Computed values

DFT-HSE06 gives F on C's site next to a vacancy of C in 4H-SiC (P63mc) (4H polytype, charge 0, spin 1/2, on the quasi-cubic site of C and the quasi-cubic site of C, about C1 symmetry, nucleus: Si with 4 C at 1.88 to 1.92 Å, 3.11 Å from the atom with the most spin) (remark: the isotropic part lacks core polarization) an eigenvalue of A(²⁹Si) closest to zero of -57.6 MHz, a ²⁹Si principal hyperfine coupling constant (intermediate in magnitude) of -57.9 MHz and a ²⁹Si HF tensor principal value A_ii (largest in magnitude) of -62.5 MHz.

ωB97M-V//r²SCAN+rVV10 predicts that the reaction Mo(CO)6 → Mo(CO)5* + CO at a full inhibitor layer of trichloro(propyl)silane (bound by Si(nPr)Cl3 + H* → SiC3H7Cl2* + HCl; 2.7 per nm²), less one molecule per cell, on amorphous Al2O3 with 7.2 OH per nm² (1.11 nm² cell) (remark: not checked against measurements; one patch of a glass that a learned potential made; the slab has a lower form) has a reaction energy before product desorption, relative to the separated reactants of -0.08 eV.

DFT-r2SCAN predicts that Bi2Ge3Te6 (R3m) (remark: without dispersion, so weakly bound layers or chains may lie too far apart) has an a (hexagonal axes) of 4.262 Å and a hexagonal lattice constant c of 66.440 Å.

harmonic transition-state theory on rev-vdW-DF2 gives conversion of surface-bound cyclo[C(CHC)CCHCHCH] to cyclo[C(CHC)CCCHCH] by O adatoms, with OH* as co-product, on Ir(111) (remark: this method missed its lab check on barriers) a log10 k_fwd (s⁻¹ per site, unit coverages) at 200 °C of -1.4, a log10 k_fwd (s⁻¹ per site, unit coverages) at 300 °C of 1.3, a log10 k_fwd (s⁻¹ per site, unit coverages) at 400 °C of 3.2 and a log10 of the reverse rate coefficient in s⁻¹ per surface site at 300 °C, for unit coverages of the reacting species of 6.3.

LAK on r²SCAN geometries gives a Zn atom (bonded to 4 O; to 5 O without the defect; 2.67 Å from the defect) at an O vacancy (charge +2; the missing O was bonded to 2 In and 2 Zn; nearest metals In at 2.2 Å, In at 2.4 Å, Zn at 2.7 Å, Zn at 2.9 Å and Zn at 3.1 Å) in amorphous InGaZnO4 (cooled at 270 K/ps) (remark: such values missed their lab check; a learned potential made the glass) a ⁶⁷Zn quadrupole coupling constant (C_Q) of -14.2 MHz.

DFT-r2SCAN gives Ir_Ta substitutional defect in amorphous Ta₂N (mean over sites) (remark: a learned potential made the glass) a net atomic charge of Ir from Bader analysis of -0.56 e, a V_Bader(Ir) of 19.1 Å3, a magnetic moment of Ir of 0.0 μ_B and a nearest-neighbor distance of Ir of 2.09 Å.

ωB97M-V//PBE0-D3(BJ) gives the gas-phase reaction GeH3Me → GeH2Me + H a bond strength as the dissociation enthalpy at T = 298 K of 352.2 kJ mol⁻¹, a Δ_rG (298 K, 1 bar) of 314 kJ mol⁻¹, a Δ_rG (500 K, 1 bar) of 288 kJ mol⁻¹ and a Δ_rG (700 K, 1 bar) of 261 kJ mol⁻¹.

LAK on r²SCAN geometries gives an O atom (bonded to 2 In and 2 Zn; 3.57 Å from the defect) at an O vacancy (charge 0; the missing O was bonded to 2 In and 1 Zn; nearest metals In at 1.3 Å, In at 2.2 Å, Zn at 2.8 Å, Ga at 3.2 Å and In at 3.5 Å) in amorphous multicomponent oxide with In, Ga and Zn cations in a mole ratio of 3:1:1 (remark: such values missed their lab check; a learned potential made the glass; includes a lasting rearrangement of the glass) a ¹⁷O quadrupole coupling constant (C_Q) of 2.23 MHz.

optB88-vdW//rev-vdW-DF2 predicts that N₂O adsorbed on the Pt (111) facet (remark: the same calculation in rev-vdW-DF2 missed its lab check) has an adsorbate binding energy (negative = attractive) of -0.22 eV and a ΔE_f (vs. NH₃(g), H₂O(g), H₂(g)) of 4.08 eV.

ωB97M-V/SMD//B3LYP-D4 with 12 explicit outer waters predicts that the aqueous [RuO₄]⁻ ion (tetrahedral, doublet) has an avg. total IAO charge on outer H₂O of -0.23 e.

DFT-HSE06 gives RbTe2O6 (Fd-3m) (r2SCAN structure) (remark: its Fermi surface is small, so slight doping could change this greatly) a specific Sharvin conductance, (001) plane of 0.0429 ×10¹⁵ S/m², a specific Sharvin conductance, (110) plane of 0.0473 ×10¹⁵ S/m² and a specific Sharvin conductance, (111) plane of 0.0492 ×10¹⁵ S/m².

rev-vdW-DF2//r²SCAN+rVV10 predicts that the etch step *AlF + *N + HF(g) + H2O(g) → *AlF-F + *N-H + H2O(g) (HF splitting its H-F bond over AlF and N, with H2O as the proton's relay) on AlN(10-10), with one F on each top Al and one H on each top N (0.93 nm² cell) (remark: not checked against measurements) has a pre-reaction coadsorption energy of the two molecules (negative values indicate binding) of -1.11 eV, an energy of the separated products relative to the separated reactants of 1.53 eV, a reaction energy ΔE at the most favourable site found (isolated reactants to isolated products) of 0.17 eV and a reaction energy from separated reactants to adsorbed products of 0.93 eV.

HSE06 on r²SCAN geometries predicts that a Zn atom (bonded to 4 O; 2.31 Å from the defect) at interstitial H (charge -1; as H on metal; nearest metals In at 1.7 Å, In at 2.2 Å, Zn at 2.3 Å, Zn at 3.4 Å and In at 3.5 Å) in amorphous multicomponent oxide with In, Ga and Zn cations in a mole ratio of 10:1:1 (remark: such values missed their lab check; a learned potential made the glass; usually not the lowest form at this charge; includes a lasting rearrangement of the glass) has a ⁶⁷Zn quadrupole coupling constant (C_Q) of 18.1 MHz.

DFT-r2SCAN predicts that an O atom (bonded to 4 Zn; 3.19 Å from the defect) at interstitial H (charge -1; as H on metal; nearest metals Zn at 1.7 Å, Zn at 1.7 Å, Zn at 2.6 Å, Zn at 2.6 Å and Zn at 2.7 Å) in amorphous In-Zn oxide (In:Zn = 1:3) (remark: not checked against measurements; a learned potential made the glass; usually not the lowest form at this charge; without the cell's charged background, about 0.2 eV higher per unit of positive charge; with the core hole its sign may differ) has an initial-state ΔBE(O 1s) vs. the O mean in the defect-free film of -0.05 eV and an initial-state ΔBE(O 1s) vs. the same atom without the defect of 0.18 eV.

ωB97M-V//PBE0-D3(BJ) predicts that the gas-phase reaction Mo(C6H6)(CO)3 → Mo(C6H6)(CO)2 + CO (remark: this method missed its lab check) has a bond strength as the dissociation enthalpy at T = 298 K of 202.0 kJ mol⁻¹, a Δ_rG (298 K, 1 bar) of 154 kJ mol⁻¹, a Δ_rG (500 K, 1 bar) of 121 kJ mol⁻¹ and a Δ_rG (700 K, 1 bar) of 87 kJ mol⁻¹.

DFT (LDA) predicts that Al,Y-codoped polar orthorhombic (Pca2_1) ZrO₂ with Al on 3.12% and Y on 3.12% of the cation sites and compensating vacancies on 1.56% of the O sites (stress-free, one quasi-random Zr30AlYO63 cell, uniform polarization reversal with the polar and spacer layers swapping roles) (remark: not checked against measurements) has a ΔE_sw (switching barrier) of 26.8 meV per formula unit, an end-point energy difference of the switching path (final minus initial) at fixed dopant arrangement of 22.9 meV per formula unit and a P_s = ΔP/2 along the c axis of 47.7 μC/cm2.

DFT-r2SCAN predicts that the W vacancy at the coherent twin boundary on (112) in W (Im-3m) (remark: not checked against measurements; the reference site may not be converged) has a ΔE_seg (site adjacent to the fault plane, nearest position, negative = segregation favored) of 0.242 eV and an E_seg at the most stable site near the fault, negative for binding of -0.573 eV.

optB88-vdW//rev-vdW-DF2 predicts that F adatom on Ru(0001) precovered with 23.6 B atoms per nm² (1.02 nm² cell) (remark: the same calculation in rev-vdW-DF2 missed its lab check on clean surfaces; the surface itself rearranges; the layer rearranges into a lower form than its reference; the search may have missed a lower arrangement of the layer) has an adsorbate binding energy (negative = attractive) of -5.13 eV and a ΔΔE_ads vs. clean surface (positive = weaker binding) of -0.87 eV.

r²SCAN-D4//ωB97X-D3(BJ) predicts that gaseous Si(OMe)3(OPh) (name: trimethoxy(phenoxy)silane) (remark: not checked against measurements) has a vertical IE of 8.20 eV and an adiabatic ionization energy of 7.76 eV.

CCSD(T)//PBE0-D3(BJ) gives the gas-phase reaction HfCpEt3 → HfCpHEt2 + C2H4 (remark: not checked against measurements) a ΔrH(298 K) of 111.1 kJ mol⁻¹.

ωB97M-V//ωB97X-D3(BJ) predicts that the gas-phase dissociative electron attachment e⁻ + MoO2Cl2(py) → MoOCl2(py) + O⁻ (py: pyridine) (remark: not checked against measurements; a ground state's spin is unsure) has a reaction threshold energy from thermochemistry at 0 K of 3.73 eV.

DFT-r2SCAN gives P-4m2 Si₃Ge with 12.5% P substitution on the Ge sublattice (1.5×10²¹ cm⁻³) (ordered alloy, periodic array of neutral dopants, at the undoped r2SCAN lattice, no spin-orbit coupling) (remark: not checked against measurements) an energy of the conduction valley at 0.33 of the way from Γ to Z relative to the band edge (undoped host) of 0.189 eV and a change on doping in the energy of the conduction valley at 0.33 of the way from Γ to Z relative to the band edge of 0.032 eV.

PBEsol on HSE06 geometries predicts that B on Si's site next to N on O's site in α-quartz SiO2 (P3221) (charge -1, spin 1/2, about C1 symmetry, nucleus: B with 3 O at 1.47 Å and 1 N at 1.53 Å, part of the defect, 1.53 Å from the atom with the most spin) has a ¹¹B Fermi contact term A_iso of -19.1 MHz, an A_dip(¹¹B) (A∥ = A_iso + 2A_dip) of 2.77 MHz, a ¹¹B quadrupolar coupling constant C_Q of -0.64 MHz and a Voronoi spin population of the atom of -0.003 electrons.

CCSD(T)//PBE0-D3(BJ) gives the gas-phase reaction Al(N(CH3)2)2(iPr-amd) → AlH(N(CH3)2)(iPr-amd) + CH3NCH2 (iPr-amd: N,N'-diisopropylacetamidinate) (remark: not checked against measurements) a heat of reaction, ΔH, at 298 K of 163.4 kJ mol⁻¹.

harmonic transition-state theory on optB88-vdW//rev-vdW-DF2 predicts that splitting of chemisorbed SiH₃ into adsorbed SiH₂ and a hydrogen adatom on Si-terminated NiSi₂(111) (remark: the same calculation in rev-vdW-DF2 missed its lab check on barriers) has a decadic logarithm of the forward rate coefficient in s⁻¹ at 200 °C of 3.6, a decadic logarithm of the forward rate coefficient in s⁻¹ at 300 °C of 5.1, a decadic logarithm of the forward rate coefficient in s⁻¹ at 400 °C of 6.1 and a log10 of the reverse rate coefficient in s⁻¹ per surface site at 300 °C, for unit coverages of the reacting species of 6.9.

DFT-HSE06 gives an N vacancy near the interface of Si₃N₄ on the polar faces of Al₀.₂₅Ga₀.₇₅N (5.3 Å into the amorphous Si3N4 from interface 2, the N face, (000-1), of Al0.25Ga0.75N against Si3N4, at a site bonded to 3 Si, Fermi level at the VBM of Al0.25Ga0.75N, against N2 molecules) (remark: one site in one model; a lower state of another sort isn't counted; not checked against measurements) a ΔH_f (q = 0) of 2.94 eV.

r²SCAN molecular dynamics gives the recoil ejection of O from the surface of bare α-MoO3(010) (kick along the outward normal to the O atom, which has 1 O-Mo bond to the surface and is outermost, 1.29 nm² cell at 0 K) (remark: not checked against measurements; may be a few % off, from the pseudopotentials) an E_th for recoil ejection of 7.25 eV and a threshold recoil energy divided by the unrelaxed removal energy of 1.06.

r²SCAN+rVV10 predicts that single Ir atom on freestanding monolayer 1H-MoSe₂ with an O_Se substitutional defect in the upper face (where it lands from below) (remark: this method missed its lab check) has a height above the mid-plane of the sheet of -2.71 Å.

detailed balance with unit sticking on rev-vdW-DF2 predicts that Al(acac)Cl2 adsorbed on Al-terminated θ-CuAl2(001) (acac: acetylacetonate) (remark: this method missed its lab check on binding energies; an adsorbate has partly split) has a log10(k_des/s⁻¹) at 200 °C of -2.1, a log10(k_des/s⁻¹) at 300 °C of 1.6 and a log10(k_des/s⁻¹) at 400 °C of 4.2.

a collision-limit estimate on ωB97M(2)//PBE0-D3(BJ) gives the gas-phase reaction GeH2I2 → GeHI2 + H (remark: not checked against measurements) a log₁₀ of the upper-bound high-pressure-limit rate coefficient in s⁻¹ at 200 °C of -18.6, a log₁₀ of the upper-bound high-pressure-limit rate coefficient in s⁻¹ at 300 °C of -12.4 and a log₁₀ of the upper-bound high-pressure-limit rate coefficient in s⁻¹ at 400 °C of -8.0.

PW6B95-D3(BJ)//ωB97X-D3(BJ) predicts that the ligand-exchange reaction ScCl₃ + Al(N(CH₃)₂)3 → Sc(N(CH₃)₂)Cl₂ + Al(N(CH₃)₂)2Cl in the gas phase (remark: not checked against measurements) has a reaction enthalpy ΔH_r (298 K) of -2.6 kJ mol⁻¹.

DFT-PBEsol gives Ti_Zr in a stack of (010)-oriented m-ZrO₂ between (001)-oriented TiN electrodes (2.0 Å from the electrode's outer plane at interface 1, at a site bonded to 1 N + 6 O, 9.2×10¹³ per cm²) (remark: one site in one model; the oxide holds a little charge at the Fermi level; only its sign was checked against measurements) an electron barrier shift (positive for an increase in effective work function) of 0.25 eV.